DFT results

monoclinic GaAlO₃ (Cm), +1% biaxial strain in (001), no Poisson relaxation by GGA-PBE => me* 0.30 m0
rhombohedral Na₂BiSbO₆ (R3), +1% biaxial strain in (0001), no Poisson relaxation by SCAN => me* 0.44 m0
tetragonal HgFI (P4̄m2) by PBE+D3(BJ) => me* 0.14 m0
wurtzite aluminium antimonide, +0.75% (0001) biaxial strain by AM05 => me* 0.15 m0 [experiment: unstrained AlSb (F-43m): electron mass 0.3 m_e (optical)]
orthorhombic ordered Ta₁.₅Nb₀.₅O₅ (Amm2), -2.4% (001) biaxial strain by GGA-PBE => me* 1.09 m0
rhombohedral ordered Ga₁.₅Al₀.₅O₃ (R3), +3% (0001) biaxial strain by GGA-PBE => me* 0.23 m0
thortveitite-type magnesium diarsenate by WC => me* 0.39 m0
trigonal InGa₄YN₆ (P3m1), -1.5% (0001) biaxial strain by GLLB-SC => me* 0.19 m0
Ba3ZrTi2O9 (Cmm2) by LAK => me* 0.73 m0
bismuth trisulfide, nanosheet, lattice parameters set to Bi₂Se₃ values by GGA-PBEsol => me* 0.17 m0
Al5As2Sb3 (I-4m2) by mBJ => me* 0.22 m0
trigonal kalsilite (KAlSiO₄) by LDA => me* 0.48 m0
Al7As4Sb3 (R3m), +0.5% biaxial strain in the (0001) plane by LDA => me* 0.11 m0
trigonal InGa₃Se₃S (P3m1), at p = 1.5 GPa by PBEsol+D3(BJ) => me* 0.11 m0
Cs2NaScF6 (Fm-3m) by AM05 (remark: doubtful) => me* 5.67 m0
fluorite titanium(IV) oxide (Fm3̄m) by LDA => me* 0.65 m0 [experiment: TiO2 (anatase, I41/amd): electron mass 1 m_e (smallest effective mass, slightly oxygen-deficient)]
WMo3S8 (Imm2) by PBE+D3(BJ) (remark: doubtful) => me* 0.57 m0
rhombohedral ordered Sn₁.₅Ge₁.₅N₄ (R3̄m) by r²SCAN => me* 0.16 m0
hexagonal ordered Sn₀.₅Si₀.₅C (P6₃mc), uniaxial strain ∥ [112̄0]: -0.75% by LDA => me* 0.36 m0
monoclinic Zn₂YNbO₆ (Cc) by r²SCAN (remark: doubtful) => me* 3.57 m0
orthorhombic Sr₂HfTiO₆ (Pmm2), uniaxial strain ∥ [100]: +2.25% by revPBE => me* 1.31 m0
trigonal GaAlInP₃ (P3m1) by GGA-PBEsol => me* 0.12 m0
rhombohedral TlCu₃O₂ (R3̄m) by GGA-PBE => me* 0.27 m0
CdZnSe2 (P63mc), +1.5% biaxial strain in the (0001) plane by GGA-PBEsol => me* 0.07 m0